Formula & Space group & Functional & Theoretical excess of the least direct gap over the band gap by G0W0, before the exciton [eV] \\
\hline
Y$_2$TiWO$_8$ & I$\bar{4}$ & G0W0@r²SCAN & 0.13 \\